Simulation summary

- tetragonal Cu2O4Si (I4_1/amd, no. 141), -1.5% uniaxial strain parallel to [001]: MACE-MPA-0 (machine-learned potential) (remark: doubtful: it relaxed to a cell whose proportions differ from the given one's by over 8%) volume per atom 11.6 A^3/atom
- tetragonal GeSe2 (germanium(IV) selenide) (I-42d, no. 122), +3% uniaxial strain parallel to [001]: DFT-PBEsol volume per atom 26.9 A^3/atom
- LuYAu2Bi4 (P4mm): DFT-PBEsol volume per atom 24.9 A^3/atom
- rhombohedral Co3RuSi4 (R3, no. 146), (0001) plane strained biaxially by +1%: MACE-MPA-0 (machine-learned potential) volume per atom 11.6 A^3/atom
- orthorhombic Ge2Si2Ti3V (Pmmm, no. 47), (001) plane strained biaxially by -0.8%: DFT-PBE volume per atom 14.9 A^3/atom
- monoclinic CoFe3Pt4 (C2/m, no. 12): PET-OMat-S (machine-learned potential) volume per atom 13.9 A^3/atom
- rhombohedral Cd2ClP (R3m, no. 160): vdW-DF-cx volume per atom 27.8 A^3/atom
- trigonal AlGaInN3 (P3m1, no. 156), (0001) plane strained biaxially by +0.75%: PET-OMat-S (machine-learned potential) volume per atom 12.9 A^3/atom